DFT results

| Formula | Space group | System | Method | Remark | Result |
|---|---|---|---|---|---|
| Mg2YAu | #63 | (110) surface, 12.1 Å film | BEEF-vdW | - | electronic density of states near the Fermi level (within about 0.2 eV) 0.701 states/eV per atom |
| Pb2CdO2I2 | #12 | - | r2SCAN+rVV10 | - | calculated lowest direct bandgap 2.739 eV |
| β-Nb2C | - | (10-10) surface, 20.2 Å film | rev-vdW-DF2 | doubtful: it includes the strain energy of another functional's geometry | surface energy σ 3.28 J/m2 |
| V | Im-3m | Y substituting for V, 1 in 32 | PBEsol | - | ΔE_sub 2.45 eV |
| FeIrB | #43 | (010) surface, 9.7 Å film | PBEsol | - | calculated VBM–CBM gap 0.00 eV |
| Li2B2Se3S | C2 | - | r2SCAN | - | mh* (harmonic average over directions) 0.416 mₑ; mixing enthalpy with respect to I-42d LiBSe2 and I-42d LiBS2 2.439 meV/atom |
| Ag2InGaS4 | #12 | - | r2SCAN | - | electron effective mass 0.19 mₑ |
| InSnBi | #156 | - | OFR2 | - | electronic density of states near the Fermi level (within about 0.4 eV) 0.543 states/eV per atom |
| Hf5In3 | #65 | neutral Hf monovacancy (site 2 of 3), 32-atom cell, In-rich | r2SCAN+SOC | doubtful: it includes the strain energy of another functional's geometry | E_form 1.58 eV |
| Ir2Ni | #62 | (001) surface, 7.9 Å film | r2SCAN | - | surface energy σ 2.61 J/m2 |
| Ca6Sb5P | #157 | - | PET-OMat-S (machine-learned potential) | - | Hill-averaged shear modulus GH 17.77 GPa; modulus of elasticity (Hill average) 46.04 GPa; highest zone-center phonon frequency of the computed cell 239.7 cm⁻¹; mixing enthalpy with respect to P-62m CaP and P-62m CaSb 24.50 meV/atom; VRH Poisson's ratio 0.296; longitudinal sound speed in the polycrystalline material 3.987 km/s |
| InAl5P4As2 | #6 | neutral P monovacancy (site 2 of 4), 24-atom cell, from the pure elements | mBEEF | doubtful: it includes the strain energy of another functional's geometry | E_form 4.60 eV |
| ZnAl | #129 | neutral Al on the Zn site, 32-atom cell, Al-rich | WC | doubtful: it includes the strain energy of another functional's geometry | E_form 0.01 eV |
| Ca2Al2O5 | Ima2 | Sb substituting for Ca, 1 in 8 | mTASK | - | calculated width of the largest electronic gap close to EF 2.293 eV; calculated E_gap (HOMO-LUMO) 1.958 eV |
| CsRbPdS2 | #44 | neutral Pd monovacancy, 35-atom cell | HSE06 | doubtful | calculated width of the largest electronic gap close to EF 1.332 eV |
| L12 TiCo3 | - | Ge dopant on a Ti site, 1 in 8 | r2SCAN | doubtful: two programs disagree under PBEsol | net spin magnetisation per cell 23.63 Bohr magnetons |